Task: estimate the binary-encounter-Bethe (BEB) theory on Hartree-Fock orbitals with an ωB97M-V threshold result for gaseous CHF2CHF2 (name: 1,1,2,2-tetrafluoroethane) (remark: not checked against measurements; its ionization threshold is unsure).
Answer: total ionization cross section at an incident electron energy of 15 eV 0.113 Å², total ionization cross section at an incident electron energy of 20 eV 0.601 Å², total ionization cross section at an incident electron energy of 30 eV 2.67 Å², total ionization cross section at an incident electron energy of 50 eV 5.35 Å², total ionization cross section at an incident electron energy of 70 eV 6.58 Å² and total ionization cross section at an incident electron energy of 100 eV 7.21 Å²

Task: estimate the binary-encounter-Bethe (BEB) theory on Hartree-Fock orbitals with an ωB97M-V threshold result for gaseous AlF(OH)2 (name: fluorodihydroxoaluminium) (remark: not checked against measurements).
Answer: total ionization cross section at an incident electron energy of 15 eV 0.219 Å², total ionization cross section at an incident electron energy of 20 eV 1.26 Å², total ionization cross section at an incident electron energy of 30 eV 3.40 Å², total ionization cross section at an incident electron energy of 50 eV 5.52 Å², total ionization cross section at an incident electron energy of 70 eV 6.32 Å² and total ionization cross section at an incident electron energy of 100 eV 6.58 Å²